BaPbTe2 (R3m) was studied in MGGAC, where its m$_{e}$* equals 0.31 m0. Within PET-OMAD-S+D3(BJ) (machine-learned potential), Ga$_{3}$InTe$_{3}$S (P3m1, trigonal) ((0001)-plane biaxial strain: +2%) is found to have a lowest optical phonon frequency at Γ (imaginary shown as negative) of 23.58 cm^-1. Cr2GaC (R3m) was studied in DFT-PBEsol (remark: without LO-TO splitting), where its highest-frequency Γ mode without LO–TO splitting equals 693 cm^-1. Within WC, TlAg$_{2}$NaCl$_{6}$ (R3, rhombohedral) is found to have a lowest optical phonon frequency at Γ (imaginary shown as negative) of 38.63 cm^-1.